With HSE06-D3(BJ)//r2SCAN+rVV10, we obtain for the etch reaction LaCl3(s) + 3 CH4(g) → La(CH3)3(g) + 3 HCl(g) of bulk LaCl3 crystal [P63/m] (remark: only r2SCAN+rVV10 has a lab check's verdict) an energy of the overall reaction per atom removed of 11.90 eV.
With r2SCAN, we obtain for an additional O atom in a-Ta50C25N25 (one supercell, highest-energy transition state of the easiest percolating path, with Ta atoms at 1.94, 2.16 and 2.17 Å, ZPE not included) (remark: not checked against measurements; for H in metallic glasses such barriers are mostly above the measured ones; a learned potential made the glass) a permeation activation energy (per atom, referenced to gas-phase triplet O2) of -1.67 eV.
With RPBE//rev-vdW-DF2, we obtain for C2H5* dissociation into CH3* and CH2* on W(110) (remark: not checked against measurements) an energy of reaction with all species adsorbed separately of -0.50 eV.
Calculations on an isolated K⁰–Mn⁰ atom pair (most stable electronic state found within the spin-unrestricted approach) with scalar-relativistic ωB97M-V (remark: unlike r2SCAN's) yield a Nα − Nβ at R = 1.2 Å of 2, a Nα − Nβ at R = 1.3 Å of 2, a Nα − Nβ at R = 1.4 Å of 2, a Nα − Nβ at R = 2.8 Å of 6 and a Nα − Nβ at R = 3 Å of 6.
Calculations on B2 MgAg [Pm-3m] (crystal structure from r2SCAN) with r2SCAN with spin–orbit coupling + Boltzmann transport with a constant mean free path (remark: the same calculation in r2SCAN missed its lab check) yield an ordinary Hall coefficient for ωcτ ≪ 1 at 295 K (RH < 0 for electrons) of 0.538 ×10⁻¹⁰ m³/C.
Calculations on methanesulfonic acid adsorbed on a-SiO2 with a surface OH coverage of 4.1 per nm² (in-plane cell area 1.45 nm², pressure of the gas 10 Pa) with transition-state theory on ωB97M-V//r2SCAN+rVV10 (remark: not checked against measurements; one patch of a glass that a learned potential made; the slab has a lower form) yield a log₁₀ of the equilibrium fractional surface coverage of the undissociated molecule at 250 °C, reactions excluded of -2.6.
With r2SCAN+rVV10, we obtain for a slab model of the tetragonal ZrO2 (001) surface (P42/nmc, free-standing, 8 cation layers) (indexed with a = 3.6 Å, b = 3.6 Å, c = 5.2 Å, coverage of 2 H2O per 26 Å² on each surface) (remark: this method missed its lab check; it may have no barrier to the lower form; only metastable) a surface energy σ (mean of both faces, relative to the crystal and free H2O at 0 K) of 0.2 J/m2 and an integral adsorption energy per H2O, starting from the uncovered film (negative for exothermic uptake) of -1.171 eV.
Calculations on an O atom (bonded to 5 Zn at 2.02 to 2.26 Å) in a-InZnO (In:Zn = 1:2) (defect-free, melt-quenched sample 2) with LAK on r2SCAN geometries (remark: such values missed their lab check; a learned potential made the glass) yield a ¹⁷O quadrupole coupling constant (C_Q) of 1.91 MHz.